Q: What does BEEF-vdW give for the (1 1 0) surface plane of Sc₂IrAl [P4/mmm, no. 123] (11.6 Å slab)?
A: The γ_surf is 1.5 J/m².

Task: estimate the LDA result for the (0 1 0) surface plane of BaCaZn [C2/m, no. 12] (4.4 Å slab) (remark: doubtful: it includes the strain energy of another functional's geometry).
Answer: γ_surf 0.8 J/m²

Q: What does HSE give for the (0 1 0) surface plane of HfZr₄CN₄ [Imm2, no. 44] (6.8 Å slab) (remark: doubtful: it includes the strain energy of another functional's geometry)?
A: The γ_surf is 1.6 J/m².

Task: estimate the r2SCAN+SOC result for the (100) surface of TiIrAu [C2/m] (13.1 Å film) (remark: doubtful: it includes the strain energy of another functional's geometry).
Answer: γ_surf 2.0 J/m²

Q: What does vdW-DF3-opt1 give for the (1 0 0) surface plane of BaPtIn₃ [P4/nmm, no. 129] (4.8 Å slab) (remark: doubtful: it includes the strain energy of another functional's geometry)?
A: The γ_surf is 0.8 J/m².

Q: What does HSE give for the (001) surface of RbSb2Se4 [P-1] (9.3 Å film)?
A: The γ_surf is 0.2 J/m².

Task: estimate the r²SCAN result for the (001) surface of NbMo2 [I4/mmm] (14.3 Å film).
Answer: γ_surf 3.9 J/m²

Q: What does HSE give for the (1 1 0) surface plane of CaMg₂Y₃ [P4/mmm, no. 123] (10.6 Å slab) (remark: doubtful: it includes the strain energy of another functional's geometry)?
A: The γ_surf is 0.9 J/m².

Task: estimate the GGA-PBEsol result for the (11-20) surface plane of AlB₃As₄ [R3m, no. 160] (3.5 Å slab).
Answer: γ_surf 0.8 J/m²

Q: What does SevenNet-l3i5 (machine-learned potential) give for the (0 1 0) surface plane of Bi₂InO₄F [C2/m, no. 12] (8.5 Å slab)?
A: The γ_surf is 0.8 J/m².

Task: estimate the HSE result for the (10-10) surface plane of Y₃CuAl₃Ge₂ [P-62m, no. 189] (6.0 Å slab) (remark: doubtful: it includes the strain energy of another functional's geometry).
Answer: γ_surf 1.2 J/m²

Task: estimate the HSE result for the (110) surface of Ca2AuGa [P4/mmm] (5.0 Å film) (remark: doubtful: it includes the strain energy of another functional's geometry).
Answer: γ_surf 0.6 J/m²

Q: What does GGA-PBEsol give for the (1 1 0) surface plane of MgLa₂ [P4/mmm, no. 123] (7.9 Å slab)?
A: The γ_surf is 0.8 J/m².

Task: estimate the HSE result for the (1 0 0) surface plane of CeSiO₄ [I4₁/amd, no. 141] (10.5 Å slab).
Answer: γ_surf 0.7 J/m²

Task: estimate the EAM (force field) result for the (1 0 0) surface plane of AgCu₇ [I4/mmm, no. 139] (7.3 Å slab).
Answer: γ_surf 1.2 J/m²

Task: estimate the HSE result for the (1 1 0) surface plane of AuZn₂Ga [P4/mmm, no. 123] (7.4 Å slab) (remark: doubtful: it includes the strain energy of another functional's geometry).
Answer: γ_surf 0.4 J/m²

Q: What does r²SCAN give for the (0 1 0) surface plane of TaNbMoP₃ [Amm2, no. 38] (8.1 Å slab) (remark: doubtful: the cells may differ in a second way, such as a distortion that only some of them made, so their differences needn't come from the stated change)?
A: The γ_surf is 2.6 J/m².

Task: estimate the WC result for the (110) surface of MoPt2Ag [P4/mmm] (7.9 Å film) (remark: doubtful: it includes the strain energy of another functional's geometry).
Answer: γ_surf 2.5 J/m²

Task: estimate the BEEF-vdW result for the (1 0 0) surface plane of Fe₂PtNi [I4/mmm, no. 139] (7.3 Å slab) (remark: doubtful: it includes the strain energy of another functional's geometry).
Answer: γ_surf 2.2 J/m²

Q: What does MEAM (force field) give for the (0 0 1) surface plane of Pt₂Cu [Cmcm, no. 63] (9.7 Å slab)?
A: The γ_surf is 2.1 J/m².

Q: What does r²SCAN give for the (10-10) surface of Au5CuSn6 [P-31m] (19.3 Å film)?
A: The γ_surf is 0.7 J/m².

Task: estimate the HISS result for the (10-10) surface plane of GdNiAl [P-62m, no. 189] (11.8 Å slab) (remark: doubtful: it includes the strain energy of another functional's geometry).
Answer: γ_surf 1.5 J/m²

Q: What does MACE-MPA-0 (machine-learned potential) give for the (1 0 1) surface plane of Fe₈N [I4/mmm, no. 139] (16.5 Å slab)?
A: The γ_surf is 2.4 J/m².

Task: estimate the HISS result for the (11-20) surface plane of SrCaAu₂Ga₂ [P-3m1, no. 164] (6.8 Å slab) (remark: doubtful: it includes the strain energy of another functional's geometry).
Answer: γ_surf 1.0 J/m²